First-principles data

Task: estimate the r²SCAN+rVV10 result for Ba$_{2}$SeS in R-3m, No. 166.
Answer: magnetic moment per atom 0.00 μB/atom

Task: estimate the r²SCAN+rVV10 result for PtSbTe in P2$_{1}$3, No. 198.
Answer: incompressibility 105 GPa

Task: estimate the r²SCAN+rVV10 result for the W$_{3}$Si$_{4}$(112) surface in I4/mmm, No. 139.
Answer: surface energy σ 2.93 J/m^2

Task: estimate the r²SCAN+rVV10 result for the Ir$_{4}$Ge$_{5}$(112) surface in P-4c2, No. 116.
Answer: EA (semi-local DFT) 4.35 eV and ionisation energy I at the semilocal level 4.57 eV

Q: What does DFT-PBEsol give for SrUO$_{4}$ in Pbcm, No. 57?
A: The mass density is 7.35 g/cc and the E$_{compound}$ − E$_{competing}$ phases is 40 meV/atom.

Task: estimate the DFT (r2SCAN) result for the BaHg(110) surface in Pm-3m, No. 221.
Answer: WF 2.49 eV

Q: What does DFT (r2SCAN) give for the Mg$_{4}$Cd$_{11}$ZnTe$_{16}$(110) surface in I-42m, No. 121?
A: The surface energy σ is 0.30 J/m^2.

Q: What does hybrid DFT (HSE06) give for LaScS$_{3}$ in Pnma, No. 62?
A: The formation enthalpy is -2.33 eV/atom.

Task: estimate the DD-RSH-CAM with spin-orbit coupling result for AgGaTe2 in I-42d.
Answer: calculated energy band gap 1.31 eV
Measurements on it find a band gap of 1.32 eV (chalcopyrite, 300 K).

Q: What does PET-MAD, on structures that it relaxed and DFT didn't give for the Fe$_{2}$Ni$_{3}$(11-2) surface in C2/m, No. 12 (remark: on (11−2), next to Fe and Ni)?
A: The dissociative adsorption energy of H$_{2}$ with fragments on neighboring sites, relaxed and evaluated with a machine-learned potential is -1.61 eV.

Task: estimate the DFT (r2SCAN) result for Ti$_{2}$Co$_{3}$Sn in P-3m1, No. 164.
Answer: mass density 7.88 g/cc, E$_{compound}$ − E$_{competing}$ phases -6 meV/atom, cohesive energy per atom 4.86 eV/atom and density of states at the Fermi level 0.26 per eV per atom

Q: What does DD-r²SCANH with spin-orbit coupling give for SrGeO3 in Pm-3m?
A: The E$_{g}$^dir − E$_{g}$ (DD-r2SCANH) is 0.69 eV.

Task: estimate the r²SCAN+U result for Y8MgNi3F32 in C2/m (remark: the magnetic order is undecided).
Answer: site magnetic moment (max.) 1.74 μ_B, μ_0M_s 0.04 T and lowest energy among non-FM spin configurations, referenced to FM 0.0 meV per magnetic atom

Task: estimate the the study of adsorption in HSE06 (starting from r²SCAN's structures) result for the Zr$_{2}$InN(0001) surface in P6$_{3}$/mmc, No. 194.
Answer: H adsorption energy (HSE06) -1.604 eV

Task: estimate the DFT (LDA) result for the As$_{3}$Te$_{4}$(0001) surface in R-3m, No. 166.
Answer: surface energy σ 0.24 J/m^2

Task: estimate the the study of adsorption in HSE06 (starting from r²SCAN's structures) result for the Mg$_{4}$Hg$_{3}$Ga(110) surface in P4/mmm, No. 123.
Answer: Cl adsorption energy (HSE06) -1.526 eV